r2SCAN gives Ti2Mo2C3N (Cmmm) a DOS near E_F (about ±0.2 eV) of 0.339 states/eV per atom.